Calculations on an oxygen vacancy next to an oxygen vacancy (V_O–V_O) in wurtzite zinc oxide (charge +1, spin 1/2, about C1 symmetry, nucleus: Zn with 3 O at 1.93 Å, 3.3 Å from the atom with the most spin) with PBEsol on HSE06 geometries (remark: this charge is never the stable one; the isotropic part lacks core polarization) yield an isotropic ⁶⁷Zn hyperfine coupling a of 64.1 MHz and an axial ⁶⁷Zn hyperfine coupling b (A∥ = a + 2b) of 4.92 MHz.

Calculations on Tc incorporated on the Ga sublattice in IGZO (InGaZnO₄) (space group #10) (Ga and Zn ordered in rows, charge +3, spin 1/2, about Cs symmetry, nucleus: Zn with 4 O at 1.91 to 2.07 Å, 3.34 Å from the atom with the most spin, mean of 2 alike) with DD-PBE0 on HSE06 geometries (remark: the isotropic part lacks core polarization) yield an isotropic ⁶⁷Zn hyperfine coupling a of 1.50 MHz and an axial ⁶⁷Zn hyperfine coupling b (A∥ = a + 2b) of 0.14 MHz.